* hydrogen interstitial in melt-quenched amorphous InGaZnO4 (270 K/ps), charge +1, as a hydroxyl whose O is bonded to Zn at 2.05 Å, In at 2.22 Å, In at 2.25 Å, with the next O 2.62 Å from H: DFT-r2SCAN (remark: a learned potential made the glass; this method's wavenumbers just missed their lab check) harmonic O–H bond-stretching wavenumber 3751 cm⁻¹, O–H bond distance 0.966 Å, QB(H) 0.59 e